Simulation summary

Within N12-SX, AlSbTe₃ (001) in P-1 (21.5-Å-thick slab) is found to have a valence band maximum below the vacuum level of 4.43 eV.
BCuSSe (010) in Cc (3.6-Å-thick slab) was studied in DFT-PBEsol, where its valence band maximum below the vacuum level equals 5.58 eV.
N₃TaZr (100) in Pnma (5.7-Å-thick slab) was studied in EV93, where its valence band maximum below the vacuum level equals 4.97 eV.
AgAlS₂ (100) in Pna2₁ (16.4-Å-thick slab) was studied in DFT-r2SCAN, where its valence band maximum below the vacuum level equals 6.19 eV.